Calculated properties

formula, space group, theory, result
BaMg11Al, "C2/m, No. 12", r2SCAN, magnitude of CQ(Al) 2.22 MHz; highest zero-field quadrupole resonance frequency of the Al nuclei 0.591 MHz
KLiNbBr6, C2/c, r²SCAN+rVV10, magnitude of CQ(Li) 0.011 MHz; highest zero-field quadrupole resonance frequency of the Li nuclei 0.006 MHz; electric field gradient Vzz at Nb 13.8 ×10²¹ V/m²; electric field gradient asymmetry η at the niobium nucleus 0.56; magnitude of CQ(Nb) 107 MHz; highest zero-field quadrupole resonance frequency of the Nb nuclei 17.3 MHz
NaHgAlCl6, C2, r²SCAN+rVV10, magnitude of CQ(Al) 7.16 MHz; highest zero-field quadrupole resonance frequency of the Al nuclei 2.05 MHz
InCrTe3, P21/m, r²SCAN+rVV10, magnitude of CQ(Cr) 1.73 MHz; highest zero-field quadrupole resonance frequency of the Cr nuclei 0.870 MHz
Ba2TaSe2S2, I4/mmm, r²SCAN+rVV10, magnitude of CQ(S) 2.92 MHz; highest zero-field quadrupole resonance frequency of the S nuclei 1.67 MHz
LaRhAl4Ge2, "P4/mmm, No. 123", r2SCAN, magnitude of CQ(Ge) 23.7 MHz; highest zero-field quadrupole resonance frequency of the Ge nuclei 3.96 MHz
K4AuOCl, Cmcm, r²SCAN+rVV10, magnitude of CQ(Cl) 1.70 MHz; highest zero-field quadrupole resonance frequency of the Cl nuclei 0.861 MHz
RbK2Te3, Cmcm, r²SCAN+rVV10, magnitude of CQ(K) 1.84 MHz; highest zero-field quadrupole resonance frequency of the K nuclei 1.04 MHz
LuMn6Sn6, "P6/mmm, No. 191", r2SCAN, magnitude of CQ(Mn) 32.5 MHz; highest zero-field quadrupole resonance frequency of the Mn nuclei 9.21 MHz
RbSr2IO6, "P21/c, No. 14", r2SCAN, magnitude of CQ(Sr) 48.1 MHz; highest zero-field quadrupole resonance frequency of the Sr nuclei 7.52 MHz; electric field gradient Vzz at I -1.40 ×10²¹ V/m²; electric field gradient asymmetry η at the iodine nucleus 0.85; magnitude of CQ(I) 23.4 MHz; highest zero-field quadrupole resonance frequency of the I nuclei 6.33 MHz
Cs3Bi2Br6Cl3, "P-3m1, No. 164", r²SCAN+rVV10, magnitude of CQ(Br) 198 MHz; highest zero-field quadrupole resonance frequency of the Br nuclei 99.2 MHz; electric field gradient Vzz at Cl 10.3 ×10²¹ V/m²; electric field gradient asymmetry η at the chlorine nucleus 0.01; magnitude of CQ(Cl) 20.3 MHz; highest zero-field quadrupole resonance frequency of the Cl nuclei 10.1 MHz
KHAs2O6, "P21/c, No. 14", r2SCAN, magnitude of CQ(H) 0.210 MHz; highest zero-field quadrupole resonance frequency of the H nuclei 0.164 MHz
TiTa3O6, R-3, r²SCAN+U, magnitude of CQ(Ta) 1152 MHz; highest zero-field quadrupole resonance frequency of the Ta nuclei 223 MHz
KBeInF6, "P21/m, No. 11", r2SCAN, magnitude of CQ(Be) 0.215 MHz; highest zero-field quadrupole resonance frequency of the Be nuclei 0.124 MHz; electric field gradient Vzz at In 5.06 ×10²¹ V/m²; electric field gradient asymmetry η at the indium nucleus 0.81; magnitude of CQ(In) 94.4 MHz; highest zero-field quadrupole resonance frequency of the In nuclei 14.9 MHz
Mn3AsN, "I4/mcm, No. 140", r2SCAN, magnitude of CQ(N) 0.311 MHz; highest zero-field quadrupole resonance frequency of the N nuclei 0.269 MHz
K2Mg2TeO6, "C2/m, No. 12", r2SCAN, magnitude of CQ(Mg) 5.54 MHz; highest zero-field quadrupole resonance frequency of the Mg nuclei 1.64 MHz; electric field gradient Vzz at Te 3.25 ×10²¹ V/m²; electric field gradient asymmetry η at the tellurium nucleus 0.16